Computed values

compound & symmetry & system & method & result \\
\hline
Nb$_{3}$S$_{6}$Se$_{2}$Sn & - & sheet, biaxial in-plane strain ε = +6% & GFN1-xTB (tight binding) & density of states within about 0.2 eV of the Fermi level 0.829 states/eV per atom; energy relative to the unstrained cell 42.87 meV/atom; mean in-plane stress, positive in tension 2.984 N/m \\
Si & Pm$\bar{3}$m, cubic & 2.5 GPa & PBEsol & density of states within about 0.2 eV of the Fermi level 0.415 states/eV per atom; mean Fermi velocity 13.25 10⁵ m/s \\
CuTe & F$\bar{4}$3m, cubic & - & PBE & density of states within about 0.2 eV of the Fermi level 0.798 states/eV per atom; mean Fermi velocity 5.853 10⁵ m/s \\
L10 PtPd & P4/mmm & +1.5% biaxial strain in the (001) plane, other dimensions held & r2SCAN & density of states within about 0.2 eV of the Fermi level 1.835 states/eV per atom; mean Fermi velocity 3.222 10⁵ m/s \\
AsNi$_{2}$PSe$_{6}$ & Cm, monoclinic & ε$_{biax}$ = -1.2% in the (001) plane & LDA & density of states within about 0.2 eV of the Fermi level 0.657 states/eV per atom; energy relative to the unstrained cell 2.800 meV/atom; mean in-plane stress, positive in tension -1.967 GPa \\
cubic Laves phase Ni$_{2}$Sc & - & - & RPBE & density of states within about 0.2 eV of the Fermi level 0.810 states/eV per atom \\
W3Mo2N5 & Amm2 & +1.6% biaxial strain in the (100) plane, other dimensions held & PBEsol & density of states within about 0.2 eV of the Fermi level 0.535 states/eV per atom; mean in-plane stress, positive in tension 12.91 GPa \\
CuIrNi & P3m1, trigonal & - & PBE & density of states within about 0.2 eV of the Fermi level 1.185 states/eV per atom; mean Fermi velocity 2.787 10⁵ m/s; spin polarisation near the Fermi level -15.98 %; largest spin moment on one atom 0.492 μB \\